Simulation summary

Formula & Space group & System & Theory & Remark & DOS within ~0.2 eV of E$_{F}$ [states/eV per atom] \\
\hline
Ti$_{3}$ZrN$_{4}$(1 0 0) surface & No. 139 & 4.3 Å thin film & r2SCAN+rVV10 & doubtful & 0.527 \\